We ran DFT (r2SCAN) on interstitial boron (Bᵢ) diffusion in orthorhombic MoN [Pnma, No. 62] (kick-out ground state (B substituting for N, the N ejected), highest-energy transition state for 2D diffusion within the (100) plane, 1 N neighbours of B, N atoms pushed off their sites) and found that its minimum B-N distance is 1.35 Å, its d(B–V_N) with the vacancy at the nearest ideal N site is 0.87 Å and its jump length of B is 1.67 Å.